Calculated properties

Task: estimate the PBE+U result for SrMn2Si2O8 (space group P1).
Answer: formation energy per atom -2.8 eV per atom